formula & symmetry & case & method & remark & result \\
\hline
adsorbate-free α-Al₂O₃(0001) & - & reaction Al(Me2amd)* + H(Me2amd)(g) → Al(Me2amd)2* + H* (on O) (Me2amd = N,N'-dimethylacetamidinate) at a top Al atom (originally bonded to 3 O), A = 1.37 nm² per surface cell & r2SCAN+rVV10 & not checked against measurements; a state may be metastable & reaction energy of the ligand's uptake -2.84 eV \\
CH₃C on Mo(110) & - & - & rev-vdW-DF2 & - & adsorbate net charge from Bader charge analysis -0.87 e; work function change upon adsorption at one adsorbate per 1.12 nm² -0.21 eV; ω_max of the adsorbate (harmonic) 2963 cm^-1 \\
MoF6 adsorbed on bare rutile TiO2(110) & - & coverage 0.87 per nm², intact & r2SCAN+rVV10 & not checked against measurements; the gap nearly closes, so it's sensitive to the cell and method; depends on the slab's thickness; at best metastable, as a reacted form is lower in r2SCAN+rVV10 & Ead (negative values indicate attraction to the surface) -0.84 eV \\
clean copper (100) surface & - & ordered monolayer of the phosphonic acid C12H11O3P (R-PO(OH)2 → RPO3H* + ½ H2, R = biphenyl-4-yl), molecules packed at 4.51 per nm², 2 to a cell & BEEF-vdW on rev-vdW-DF2 geometries & this kind of calculation missed its lab check; such changes were mostly too negative & coating-induced work function change -1.59 eV \\
SiCl₄* on NiSi(010) (Ni/Si termination, cell with b < a < c) & - & - & rev-vdW-DF2 & - & change in zero-point vibrational energy (ZPVE) upon adsorption 0.02 eV; adsorbate net charge from Bader charge analysis -0.05 e; work function change upon adsorption at one adsorbate per 1.16 nm² -0.22 eV; ω_max of the adsorbate (harmonic) 593 cm^-1 \\
isolated neutral Al–Ba diatomic system & - & state: lowest found, energy reference: free atoms & scalar-relativistic CCSD(T) & not checked against measurements & pair interaction energy at an interatomic distance of 0.8 Å 305.0 eV; pair interaction energy at an interatomic distance of 0.9 Å 202.0 eV; pair interaction energy at an interatomic distance of 1 Å 140.7 eV; pair interaction energy at an interatomic distance of 1.1 Å 101.0 eV; pair interaction energy at an interatomic distance of 1.2 Å 72.93 eV; pair interaction energy at an interatomic distance of 1.3 Å 51.91 eV \\
Q³ α-cristobalite SiO₂(101) surface (4.9 SiOH nm⁻²) & - & band of the Si-C stretch of CH2 bonded to C and Si (mixed with the skeletal bend at Si bonded to C, two Cl and O; symmetric Si-O stretch of O bonded to two Si; one mode per cell) at the reacting site after the step O-H* + Si(nPr)Cl3 → O-Si(nPr)Cl2* + HCl, A_cell = 1.6 nm² & r2SCAN+rVV10 & the product may have lower forms & mean bond distance of the stretching bonds 1.841 angstrom; interatomic force constant along the bond axis, from the Cartesian Hessian 15.8 eV/Å²; proportion of the band due to the named motion 33 % \\
zinc-blende AlP & F-43m & Na on Al's site, charge -2, no free-carrier scattering, 1e20 defects/cm³ & r2SCAN + T-matrix and Boltzmann transport & this method missed its lab check on dopants that give free carriers; the defect's scattering is probably a little low & lattice thermal conductivity κL at 300 K including only the force-constant perturbation of the defect 45.5 W/(m·K) \\
La:AlN (layered hexagonal, held planar, 8.33 cat.% La, full dopant columns along [0001]) & - & unstrained Al₄₄La₄N₄₈ supercell & DFT (LDA) & not checked against measurements & lattice constant a 3.403 angstrom; cell length c 4.117 angstrom \\
tetragonal HfO₂:La,Ta (P42/nmc, 6.25% La and 6.25% Ta relative to all cations) & - & in-plane lattice fixed to the polar phase's (001) plane at 0% biaxial strain, most stable orientation of this phase, one Hf₂₈La₂Ta₂O₆₄ special quasirandom structure & DFT-PBEsol & not checked against measurements; the tetragonal cell is distorted, and is tetragonal only on average & shortest edge length of the pseudo-cubic unit cell 5.057 angstrom; intermediate pseudo-cubic cell parameter 5.106 angstrom; long-axis lattice parameter of the pseudocubic cell 5.251 angstrom \\
a free-standing (0001) film of 10 cation layers cut from wurtzite (P63mc) GaN & - & bare & r2SCAN+rVV10 & not checked against measurements; the relaxation didn't fully converge & ECN of cation layer 7 from the P+ surface 4.0; ECN of cation layer 8 from the P+ surface 4.0; ECN of cation layer 9 from the P+ surface 4.0; ECN of cation layer 10 from the P+ surface 3.8 \\
one hydrogen atom at an oxygen vacancy site in amorphous InGaZnO₄ with a low density of 5.53 g/cm³ & - & one H–Ga bond (1.66 Å) and one H–Zn bond (1.83 Å), first O neighbour of H at 2.65 Å, defect in the 0 charge state & DFT-r2SCAN & a learned potential made the glass & Bader charge of H -0.47 e \\
free-standing (011) slab of polar orthorhombic (Pca21) HfO₂ with 8 cation layers & - & polar c axis, 1×2 supercell, 3 F⁻ adsorbed on the positive surface and as many O replaced by F on the negative surface per 74 Å² cell & r2SCAN+rVV10 & the same calculation in HSE06 missed its lab check; it may have no barrier to the lower form; only metastable; the k-mesh can miss a band edge & IP (bulk VBM, P⁺ surface) 7.65 eV; E_vac − E_VBM(bulk) at the negative polar surface 7.03 eV \\
gaseous YCl2I⁻ & - & doublet, anion of: dichloroiodoyttrium & ωB97X-D3(BJ) & - & distance between the central Y atom and a coordinating Cl atom 2.501 angstrom; Y–I interatomic distance 2.860 angstrom; θ(Cl–Y–Cl) 116 °; ∠Cl–Y–I 117 ° \\
monolayer MoS2, after replacing 11.5 S per nm² by Cl & - & removal of one surface atom as MoCl5(g), 1.40 nm² cell & r2SCAN+rVV10 & not checked against measurements; an upper bound & ΔE_rem (minimum over sites found, any ligands supplied by the surface) 10.14 eV \\
Ge-site-doped SiGe (F-43m) with 8.7×10²⁰ Al atoms per cm³ (3.7% of that sublattice) & - & atomically ordered alloy, neutral dopants on a regular lattice, r2SCAN cell of the dopant-free crystal, SOC off & HSE06 on r2SCAN geometries & not checked against measurements & conduction band energy at the L point with respect to the CBM in the pristine host 0.430 eV; change from undoped to doped in the band-edge-referenced energy of the L conduction valley 0.015 eV \\
monoclinic AlCu & #12 & (111) face, outer planes as cut: Al2/Cu2/Al2/Cu at depths of 0.0/0.4/0.7/1.5 Å, axes: 12.1 × 4.1 × 6.9 Å & rev-vdW-DF2 & not checked against measurements & workfunction 4.43 eV \\
amorphous In-Ga-Zn oxide (In:Ga:Zn = 4:1:1) & - & Ga atom (bonded to 5 O; 3.75 Å from the defect) at interstitial H (charge -1; as a hydroxyl; nearest metals Zn at 2.3 Å, In at 2.5 Å, In at 2.6 Å, In at 2.6 Å and In at 2.8 Å) & DFT-r2SCAN & not checked against measurements; a learned potential made the glass; it may ionize in a larger cell; metals trap two of the electrons, and in HSE06 such forms are almost never as stable as charge +1; without the cell's charged background, about 0.2 eV higher per unit of positive charge; with the core hole its sign may differ & initial-state contribution to the Ga 1s binding energy shift from the average over Ga atoms in the defect-free film 0.18 eV; initial-state contribution to the Ga 1s binding energy shift, referenced to the same atom with no defect present -0.01 eV \\
H* on EtCp-precovered Ru(0001) (1.3 EtCp/nm²) & - & lateral cell area: 1.59 nm² & optB88-vdW//rev-vdW-DF2 & the same calculation in rev-vdW-DF2 missed its lab check on clean surfaces & ΔE_form, H₂(g) reference -0.50 eV \\
O vacancy near the interface of HfO₂ on SiO₂ on Si(001) & - & 2.1 Å into the amorphous SiO2 from interface 3, the second interface of SiO2 with HfO2, total charge 0, reaction: Si-Si + H2 → Si-H + H-Si & RPBE & one path at one site in one model; not checked against measurements & formation energy of the initial state from the neutral site and gas-phase H₂ 0.10 eV; transition-state energy relative to the isolated neutral site and gas-phase H₂ 1.75 eV; final-state energy relative to the isolated neutral site and gas-phase H₂ -1.30 eV \\
Co at the coincidence interface of Ru(0001) with TiN(001) & - & most stable site, one solute atom per 1.01 nm², matched at 16:11 surface cells, rotated by 4.3°, TiN strained by 3.1% and -0.2% & DFT-r2SCAN & an idealized interface, with no sites tried inside the TiN & d_min(Co-Ti) at the Co solute 2.36 angstrom; d_min(Co-Ru) at the Co solute 2.43 angstrom; d_min(Co-N) at the Co solute 3.23 angstrom; Co solute charge from Bader analysis -0.14 e; Hirshfeld-projected local moment on the Co impurity atom 1.17 μ_B; cobalt solute atomic volume from Voronoi analysis 12.6 Å3 \\
clean NiAl(110) surface & - & N atom (bonded to 2 C and Zr; one of 2 alike) of intact adsorbed Zr(NMe2)4, surface concentration Γ = 1.08 nm⁻² & RPBE ΔSCF on r2SCAN+rVV10 geometries & not checked against measurements; the hole is probably overscreened in this small cell & N 1s XPS chemical shift vs. N bonded to 2 C and Zr in gas-phase Zr[N(CH3)2]4 (adsorbate-free surface work function added) -0.08 eV \\
monoclinic ZrO₂(1̄11) hydroxylated to 4.5 bridged OH groups/nm² & - & Zr atom (in C7H12NOZr; bonded to O, N and 5 C, and to 2 O of the surface) of the adsorbed product of the step O-Zr(C5H5)(NMe2)2* + H2O → O-Zr(C5H5)(NMe2)(OH)* + HNMe2 (earlier: ZrCp(NMe2)3 binds at O-H and loses NMe2 as HNMe2), surface concentration Γ = 0.75 nm⁻² & HSE06 ΔSCF on r2SCAN+rVV10 geometries & its lab check passed, but had no case like this; the product may have lower forms; less sure for a transition metal in a compound & ΔBE(Zr 3d5/2) vs. the substrate peak -0.31 eV \\
gas-phase ion-pair formation e⁻ + W(CO)5(NCMe) → W(CO)5⁻ + MeCN⁺ + e⁻ & - & NCMe: acetonitrile & r2SCAN-D4//ωB97X-D3(BJ) & not checked against measurements & thermochemical threshold Eth(0 K) 10.87 eV \\
Ir & Fm-3m & O trapped at a vacancy, O next to 3 Ir & r2SCAN+rVV10 on rescaled r2SCAN geometries & not checked against measurements & Eb of interstitial O to the vacancy (no ZPE, Eb > 0 for attraction) 2.11 eV; O–vacancy binding energy (relative to interstitial O, positive for attraction, with r2SCAN ZPE correction) 2.14 eV \\
Mg/Hf co-substituted wurtzite GaN with cation-site fractions of 16.7% Mg and 16.7% Hf & - & (0001) film, +2% biaxial strain, one Ga₃₂Mg₈Hf₈N₄₈ SQS & r2SCAN+rVV10 & - & effective coordination number of Ga 3.9; d_mean(Ga), bond length 1.970 angstrom; effective coordination number of Mg 4.0; d_mean(Mg), bond length 2.085 angstrom; effective coordination number of Hf 4.0; d_mean(Hf), bond length 2.058 angstrom \\
In-Ga-Zn oxide (amorphous, 1:1:2 metal atomic ratio) & - & In atom (bonded to 5 O at 2.03 to 2.50 Å), defect-free, melt-quenched sample 1 & DFT-r2SCAN & such values missed their lab check, which had only other elements; a learned potential made the glass & C_Q (e²qQ/h) of ¹¹⁵In -208 MHz; asymmetry parameter η of the electric field gradient tensor 0.77 \\
three-pulse thermal ALD process for MoSi₂ with MoI₄ first, SiHCl₃ second and H₂ third on Si-terminated tetragonal MoSi₂(112) & - & doses: 10 Pa for 2 s then 100 Pa for 10 s then 100 Pa for 10 s, with 5 s purges & a mean-field microkinetic model on rev-vdW-DF2 (worse than guessing on published processes) & this model missed its lab check; growth from the precursor alone may be false; unlimited, CVD-like growth from an endless supply of gas, off the film's composition, with solid MoI2 favoured; not yet steady & net Mo growth per cycle at 300 °C 0.28 atoms/nm²; net Si growth per cycle at 300 °C 0.00 atoms/nm² \\
gaseous GaCl2(OSiMe3) & - & name: dichloro(trimethylsiloxo)gallium & ωB97X-D3(BJ) & - & Hirshfeld charge q(Ga) 0.60 e; minimum Hirshfeld atomic charge q(Cl) -0.19 e; most positive stockholder (Hirshfeld) charge of any Cl atom -0.18 e; Hirshfeld charge on the trimethylsiloxo ligand -0.23 e \\
perovskite SrHfO₃ with 2 substitutional Nb_Hf and 1 V_Sr in 8 formula units & - & lowest-energy config. found, stress = 0, SG P1, pseudocubic a ≤ b ≤ c & DFT (LDA) & not checked against measurements; includes local shifts around the defects & mean Hf polar displacement along the a axis 0.004 angstrom; average polar displacement of Hf along b 0.007 angstrom; site-averaged Hf polar displacement δc 0.023 angstrom \\
K2Cu5Te5 & Cmcm & r2SCAN structure, axes a < b < c & DFT-r2SCAN & without dispersion, so weakly bound layers or chains may lie too far apart & ρ₀λ product along a (constant mean free path approximation) 18.7 ×10⁻¹⁶ Ω m²; ρλ along the b axis at constant λ 1880 ×10⁻¹⁶ Ω m²; resistivity–mean free path product for transport along c, constant-λ approximation 171 ×10⁻¹⁶ Ω m²; ratio λ/⟨σ⟩ of mean free path to direction-averaged conductivity (constant λ) 50.2 ×10⁻¹⁶ Ω m² \\
the gas-phase silylation MoF6 + SiH4 → Mo(SiH3)F5 + HF & - & - & r2SCAN-D4//ωB97X-D3(BJ) & not checked against measurements & 298 K reaction enthalpy 115.3 kJ mol⁻¹ \\